{"compound": "the product complex of the gas-phase abstraction TaBr5 + SiH3 → TaBr4 + SiH3Br", "system": "doublet", "method": "ωB97X-D3(BJ)", "Ta-Br distance (bond that the reaction breaks) [Å]": 2.82, "Ta-Br Mayer bond order (bond that the reaction breaks)": 0.35, "Si-Br distance (bond that the reaction forms) [Å]": 2.26, "Si-Br Mayer bond order (bond that the reaction forms)": 0.98}
{"compound": "gaseous TaBr", "system": "name: tantalum monobromide", "method": "ωB97X-D3(BJ)", "remark": "a ground state's spin is unsure", "Ta-Br distance [Å]": 2.400}
{"compound": "ligand-exchange pathway from TaBr5 + Zn(C2H5)2 to Ta(C2H5)Br4 + Zn(C2H5)Br in the gas phase", "method": "ωB97X-D3(BJ)", "Ta-Br distance (reacting bond in the first reactant) [Å]": 2.46, "Ta-Br Mayer bond order (reacting bond in the first reactant)": 1.15, "Hirshfeld charge on the Ta in the first reactant [e]": 0.48, "Zn-C distance (reacting bond in the second reactant) [Å]": 1.96, "Zn-C Mayer bond order (reacting bond in the second reactant)": 0.97, "Hirshfeld charge on the Zn in the second reactant [e]": 0.48}
{"compound": "reaction intermediate of TaBr5 + AlH(CH3)2 → TaHBr4 + Al(CH3)2Br (ligand exchange, gas phase)", "system": "singlet state, after bond formation but before bond cleavage", "method": "ωB97X-D3(BJ)", "Ta-Br distance (bond that the reaction breaks) [Å]": 2.68, "Ta-Br Mayer bond order (bond that the reaction breaks)": 0.61, "Al-H distance (bond that the reaction breaks) [Å]": 1.73, "Al-H Mayer bond order (bond that the reaction breaks)": 0.34, "Ta-H distance (bond that the reaction forms) [Å]": 1.87, "Ta-H Mayer bond order (bond that the reaction forms)": 0.55}